Calculated properties

At the PBE+D3(BJ) level, TiSn2S2Se4 (P3m1) (-2% uniaxial strain parallel to [11-20]) shows a mean transverse strain of 0.516 %.
According to PBE, Ru4Ge3Sn (R3) (remark: doubtful: it includes the strain energy of another functional's geometry) has a formation energy of -0.1 eV per atom.
At the r2SCAN+rVV10 level, Ca2SnPbO6 (Fm-3m) (remark: doubtful: it includes the strain energy of another functional's geometry) shows a formation energy of -2.1 eV per atom.
According to MACE-MPA-0 (machine-learned potential), HfMn3Fe3SiGe5 (P2) (under biaxial strain of -1.6% in the (100) plane) has a volume of 13 Å³ per atom.